Task: estimate the DFT (PBEsol) result for randomly placed Re atoms on Cu sites in CuAl2 (I4/mcm) (11.9 per 100 lattice sites, or 36% of the Cu sites) (remark: not fully relaxed).
Answer: calculated density 5.82 g/cc and volume dilatation referred to a perfect lattice of as many sites (uncertain by no less than 0.5 percentage points) 5.9 %

Q: What does DFT (PBEsol) give for randomly distributed F_Ni substitutional defects in Ni2Si (dinickel silicide) (Pnma, No. 62) (9% of Ni sites, equivalent to 6.2 per 100 total lattice sites) (remark: many defects may have changed form on relaxing)?
A: The calculated density is 7.01 g/cc and the volume dilatation referred to a perfect lattice of as many sites (uncertain by no less than 0.5 percentage points) is 2.5 %.